Q: What does r2SCAN give for DyPtGa (Pnma)?
A: The superconducting Tc at mu* = 0.10 in the absence of 4f moments is 1.4 K and the superconducting Tc at mu* = 0.16 in the absence of 4f moments is 0.48 K.

Q: What does r2SCAN give for SmPtAs (P6_3/mmc, no. 194)?
A: The superconducting Tc at mu* = 0.10 in the absence of 4f moments is 0.00 K and the superconducting Tc at mu* = 0.16 in the absence of 4f moments is 0.00 K.

Task: estimate the r2SCAN result for Tm2Pd2Pb (P4/mbm, no. 127).
Answer: superconducting Tc at mu* = 0.10 in the absence of 4f moments 0.38 K and superconducting Tc at mu* = 0.16 in the absence of 4f moments 0.00 K

Q: What does PBEsol give for Nd2Ni7P4 (Pmn21)?
A: The superconducting Tc at mu* = 0.10 in the absence of 4f moments is 0.16 K and the superconducting Tc at mu* = 0.16 in the absence of 4f moments is 0.00 K.

Task: estimate the r2SCAN result for HoPt (Pnma, no. 62).
Answer: superconducting Tc at mu* = 0.10 in the absence of 4f moments 0.00 K and superconducting Tc at mu* = 0.16 in the absence of 4f moments 0.00 K

Q: What does r2SCAN give for SmPd2Al3 (P6/mmm, no. 191)?
A: The superconducting Tc at mu* = 0.10 in the absence of 4f moments is 0.92 K and the superconducting Tc at mu* = 0.16 in the absence of 4f moments is 0.16 K.

Q: What does r2SCAN give for TmNi4In (F-43m, no. 216)?
A: The superconducting Tc at mu* = 0.10 in the absence of 4f moments is 0.00 K and the superconducting Tc at mu* = 0.16 in the absence of 4f moments is 0.00 K.

Task: estimate the r2SCAN result for TbRu2CP (Cmcm, no. 63).
Answer: superconducting Tc at mu* = 0.10 in the absence of 4f moments 0.11 K and superconducting Tc at mu* = 0.16 in the absence of 4f moments 0.00 K

Task: estimate the r2SCAN result for Tb2Au2In (P4/mbm, no. 127).
Answer: superconducting Tc at mu* = 0.10 in the absence of 4f moments 1.5 K and superconducting Tc at mu* = 0.16 in the absence of 4f moments 0.62 K

Q: What does r2SCAN give for TbPdTl (P-62m, no. 189)?
A: The superconducting Tc at mu* = 0.10 in the absence of 4f moments is 3.4 K and the superconducting Tc at mu* = 0.16 in the absence of 4f moments is 1.8 K.

Q: What does r2SCAN give for TbCu4Al8 (I4/mmm, no. 139)?
A: The superconducting Tc at mu* = 0.10 in the absence of 4f moments is 0.00 K and the superconducting Tc at mu* = 0.16 in the absence of 4f moments is 0.00 K.

Q: What does r2SCAN give for Ho2AlSi2 (Immm)?
A: The superconducting Tc at mu* = 0.10 in the absence of 4f moments is 0.65 K and the superconducting Tc at mu* = 0.16 in the absence of 4f moments is 0.00 K.

Task: estimate the r2SCAN result for Tm2AlSi2 (Immm, no. 71).
Answer: superconducting Tc at mu* = 0.10 in the absence of 4f moments 1.8 K and superconducting Tc at mu* = 0.16 in the absence of 4f moments 0.40 K

Task: estimate the r2SCAN result for Tm2NiSn6 (Cmmm).
Answer: superconducting Tc at mu* = 0.10 in the absence of 4f moments 0.00 K and superconducting Tc at mu* = 0.16 in the absence of 4f moments 0.00 K